Calculations on Pt7Ni [Fm-3m] (non-spin-polarized) with HSE yield a D(E) averaged from about 0.4 eV below to about 0.4 eV above E_F of 1.257 states/eV per atom.
Calculations on TeAsI [P21/m] (+2.4% biaxial strain in the (100) plane) with HLE16 yield a calculated band gap of 1.2 eV.
Calculations on V2Ir [I4/mmm] with HSE yield a V/N of 13 Å³ per atom.
With r2SCAN+rVV10, we obtain for HfN [P63/mmc] ([0001] axis strained uniaxially by -0.75%) a D(E) averaged from about 0.2 eV below to about 0.2 eV above E_F of 0.241 states/eV per atom, a strain energy of 1.067 meV per atom and an applied uniaxial stress (σ > 0 for tension) of -4.163 GPa.
Calculations on FeCo5Ga4 [P4/mmm] (+1.6% biaxial (100) strain at constant perpendicular cell length) with r²SCAN (remark: doubtful) yield a D(E) averaged from about 0.2 eV below to about 0.2 eV above E_F of 0.332 states/eV per atom, a spin polarisation near the Fermi level of 10.92 % and a largest atomic spin magnetic moment of 3.025 Bohr magnetons.
Calculations on SrPd2GeP [I4mm] with SevenNet-l3i5 (machine-learned potential) yield a K_0 of 82 GPa.
Calculations on Ba2AlSnP [P21/m] with r²SCAN yield a unit cell dimension a of 7.974 Å, a unit cell dimension b of 4.613 Å, a length of lattice vector c of 10.10 Å, a ρ of 4.234 g/cm3, a mean NN distance of 2.721 Å and a conventional unit cell angle β of 107.6 deg.
With HSE, we obtain for Ca6HfS8 [Fm-3m] ([111] axis strained uniaxially by +1.5%) a calculated band gap of 3.3 eV.
Calculations on Y2ZnPtO6 [C2/m] with r2SCANh yield a calculated smallest valence-to-conduction band gap at the same k-point of 3.236 eV.
With HSE, we obtain for In2AuSb [Amm2] a D(E) averaged from about 0.2 eV below to about 0.2 eV above E_F of 0.285 states/eV per atom and an average Fermi velocity of 10.11 10⁵ m/s.
Calculations on Fe7Ni2 [P-3m1] with rVV10 yield a formation energy of 0.0 eV atom⁻¹.
Calculations on SnIn6Te10 [R-3m] with SG4 (remark: doubtful: it includes the strain energy of another functional's geometry) yield a formation energy of -0.2 eV atom⁻¹.
With r2SCAN+D3(BJ), we obtain for ordered GaSe0.5S0.5 [P-3m1] a formation energy of -0.7 eV atom⁻¹.
With SG4, we obtain for YPd5Al2 [I4/mmm] a V/N of 15 Å³ per atom.
With TPSS, we obtain for HfTaO4 [P-421m] a D(E) averaged from about 0.4 eV below to about 0.4 eV above E_F of 0.498 states/eV per atom.
With r²SCAN, we obtain for MgY2Ni4Si3 [P-4m2] a V/N of 15 Å³ per atom.
With HSE, we obtain for Nb3MoRu2 [P4/mmm] (remark: doubtful) a D(E) averaged from about 0.2 eV below to about 0.2 eV above E_F of 0.440 states/eV per atom.
Calculations on MnN [I4/mmm] ((001)-plane biaxial strain: +1%) with LDA yield a V/N of 8 Å³ per atom.
Calculations on W2Sn3Se10 [C2/m] with r2SCAN+rVV10 yield a D(E) averaged from about 0.4 eV below to about 0.4 eV above E_F of 0.417 states/eV per atom.
With HSE, we obtain for In3Al3P2As4 [P3m1] ((0001)-plane biaxial strain: -0.75%) a calculated band gap of 1.4 eV.
With GGA-PBEsol, we obtain for NaAgSe [Cmme] a K_0 of 24 GPa.
With GGA-PBEsol, we obtain for Ti3Co5Al2 [P4/mmm] (+2.4% biaxial (001) strain at constant perpendicular cell length) a mean NN distance of 2.539 Å, a smallest first-neighbour distance of titanium of 2.527 Å and a distance from Ti to its farthest first-shell neighbor of 3.012 Å.
With r2SCAN+D3(BJ)-ATM, we obtain for C20H8S2 [P21/c] (remark: doubtful) a m_e* of 9.00 m0.
Calculations on ordered InP0.2Sb0.8 [R3m] with PET-OMat-S (machine-learned potential) yield a K_0 of 40 GPa.